The etch step (*O)(*Si)(*SiH)SiH + HCl(g) → (*O)(*SiH)SiHCl + *SiH (HCl breaking the Si-Si back bond; O inserted in one of its back bonds) on Si(100)-(2×1), with one H on each dimer atom (1.18 nm² cell) was studied in rev-vdW-DF2//r²SCAN+rVV10 (remark: not checked against measurements), where its binding energy of the reactant to the surface (negative if bound) equals -0.17 eV and its energy change on forming the product from the separated reactants equals -0.84 eV.